At the r2SCAN level, tetragonal NdRhPdP₂ in P4/nmm (remark: 4f moments left out) shows a magnetization M of 0.00 μB per atom.
At the PBE level, tetragonal Eu₂TiO₃Br in P4/nmm shows a magnetization M of 0.13 μB per atom.